First-principles data

formula  space group  case  functional  remark  result
glassy InGaZnO4  -  In atom (bonded to 5 O; to 6 O without the defect; 2.43 Å from the defect) at an O vacancy (charge +2; the missing O was bonded to 2 In, 1 Ga and 1 Zn; nearest metals Ga at 2.1 Å, In at 2.4 Å, Zn at 2.6 Å, In at 2.8 Å and Zn at 3.2 Å)  HSE06 on r²SCAN geometries  such values missed their lab check, which had only other elements; a learned potential made the glass; includes a lasting rearrangement of the glass  indium-115 quadrupolar coupling C_Q 251 MHz
an extra Ca atom in hydrogenated amorphous carbon (a-C:H) with 36% H  -  charge 0, mean over cells' lowest sites  PBEsol on r²SCAN geometries  not checked against measurements; the glass is a bond-switching model; the glass settled further in some cells; charge or spin leaves the guest in some cells  formation energy with μ_Ca = E(bulk Ca) 0.45 eV; solution energy relative to an isolated Ca atom -1.66 eV
reaction of aqueous [PbCl(H2O)3]⁺ with Cl⁻ yielding dissolved [PbCl2(H2O)] plus 2 H2O  -  -  ωB97M-V/SMD//B3LYP-D4 with 12 explicit outer waters plus a DLPNO-CCSD(T) correction found without them  the same calculation in ωB97M-V/SMD missed its lab check; the method's mean absolute error on like measurements is 2.3 log units  log10 K_assoc at T = 25 °C -0.7
beta-Si3N4  -  substitutional iron impurity at the silicon site (Fe_Si), charge -2, spin 2, about Cs symmetry, nucleus: Si with 4 N at 1.65 to 1.75 Å, 2.99 Å from the atom with the most spin  r²SCAN on HSE06 geometries  the isotropic part lacks core polarization  ²⁹Si Fermi contact term -0.70 MHz; anisotropic HF interaction constant b for ²⁹Si (defined by A∥ = a + 2b) -0.56 MHz
IrAl  #221  slip by 1/2[11-1] on the (112) plane  RPBE on r²SCAN geometries  not checked against measurements  γ-surface energy at the full slip vector, atoms relaxed only perpendicular to the slip plane 1446 mJ/m²
amorphous In-Ga-Zn oxide (In:Ga:Zn = 2:2:1)  -  O atom (neighbours Ga at 1.87 Å (which has 4 O), Zn at 1.97 Å (4 O), Zn at 2.07 Å (5 O), In at 2.36 Å (6 O)), defect-free, quenched sample 7  DFT-r2SCAN  not checked against measurements; a learned potential made the glass  initial-state O 1s binding energy relative to the average for oxygen in the defect-free film 0.26 eV
hydroxylated (-111) face of monoclinic-phase HfO2 bearing 2.3 terminal and 2.3 bridging OH groups per square nanometer  -  C atom (in C6H15HfN2; bonded to 2 H, N and C) of the adsorbed product of the step O-Hf(NEtMe)3* → O-Hf(NEtMe)(NMeCHMe)* + HNEtMe (earlier: Hf(NEtMe)4 binds at O-H and loses NEtMe as HNEtMe), areal coverage of 0.76 per square nanometer  PBEsol ΔSCF on r²SCAN+rVV10 geometries  not checked against measurements; the product may have lower forms  XPS chemical shift of C 1s vs. C bonded to 2 H, N and C in Hf(NEtMe)4(g) -0.13 eV
(210)-oriented HfSi surface  #62  outer planes as cut: Hf2/Si2/Si2/Hf2 at depths of 0.0/0.2/1.9/2.0 Å, axes: 6.9 × 3.8 × 5.2 Å  optB88-vdW//rev-vdW-DF2  not checked against measurements  vacuum work function 3.95 eV
amorphous phase of In-Ga-Zn-O with 1:1:2 cation stoichiometry  -  O atom (bonded to 2 In and 2 Zn; 3.90 Å from the defect) at an O vacancy holding one H (charge +1; as H on metal; the missing O was bonded to 3 In and 1 Zn; nearest metals Zn at 1.9 Å, In at 2.2 Å, In at 2.3 Å, In at 2.7 Å and Zn at 3.6 Å)  HSE06 on r²SCAN geometries  such values missed their lab check; a learned potential made the glass; includes a lasting rearrangement of the glass; the sign means little, as η is near 1  ¹⁷O quadrupolar coupling constant C_Q -1.55 MHz
clean Ta(110)  -  C atom (bonded to 3 H and O) of intact adsorbed MeOH, areal coverage of 0.81 per square nanometer  r²SCAN+rVV10  at best metastable, as a reacted form is lower  carbon–hydrogen bond length 1.09 Å; carbon–oxygen bond length 1.47 Å; height h above the top non-H atom of the adsorbate-free slab 3.2 Å
gaseous AlF2(CH3)  -  -  RPBE//r²SCAN+rVV10  only r2SCAN+rVV10 has a lab check's verdict  association energy of two monomers per dimer, negative if bound -1.50 eV
HCl adsorbed on bare Ni(100)  -  coverage 1.04 per nm², reacted: split into Cl (on Ni) and H (on Ni), 1 Cl-H bond opened  RPBE  the same calculation in r2SCAN+rVV10 missed its lab check; other products may be lower  reaction energy for chemisorption from the gas, with reaction at the surface (negative = exothermic) -1.49 eV
TiC  Fm-3m  randomly placed O atoms on C sites, 5.8 per 100 lattice sites, or 12% of the C sites  DFT-PBEsol  -  ρ 5.06 g/cc; volume change relative to the perfect crystal with the same number of lattice sites (uncertainty at least 0.5 percentage points) -0.2 %
Ti5Si3  #193  migration of the tin interstitial  DFT-r2SCAN  a structure wasn't relaxed in its final electronic state  Sn magnetic moment at the saddle point 0.0 Bohr magnetons; relaxation volume ΔV_rel at the transition state 26.7 Å³; d_min(Sn-Ti) at the TS 2.43 Å; d_min(Sn-Si) at the TS 2.94 Å
gaseous CoS⁻  -  quintet, anion of: cobalt monosulfide  r²SCAN-D4//ωB97X-D3(BJ)  the triplet is spin-contaminated, so the true gap may differ much; a ground state's spin is unsure  triplet–quintet electronic energy gap, E(triplet) − E(quintet) 0.11 eV
the reaction CuCl* + Zn* → ZnCl* + Cu* on Cu(111)  -  -  rev-vdW-DF2  this method missed its lab check; the saddle is only one stage's, and another may be higher; a lower minimum lies just before the saddle; DFT didn't follow the whole path; the top lies below the separated reactants or products  ETS − EIS, with the reactants adsorbed separately as the initial state -0.07 eV